Task: estimate the DFT (PBEsol) result for Ca-substituted perovskite BaZrO3 (1 Ca on Ba sites per 8 formula units) (zero-stress geometry, space group Pm, pseudocubic axes labelled so that a ≤ b ≤ c) (remark: not checked against measurements; the perovskite cell's tilts and polarity may come from its cation order).
Answer: average cation–anion–cation bond angle between linked octahedra 168.0 ° and maximum deviation from 90° of the angles between lattice vectors 0.1 °

Q: What does r2SCAN+rVV10 give for a perovskite CaTiO3 supercell of 8 formula units with 2 Ca replaced by Nd and another 1 Ca removed (most stable configuration found, relaxed to zero stress, Pmm2, apc ≤ bpc ≤ cpc) (remark: not checked against measurements; the perovskite cell's tilts and polarity may come from its cation order)?
A: The average cation–anion–cation bond angle between linked octahedra is 155.3 °.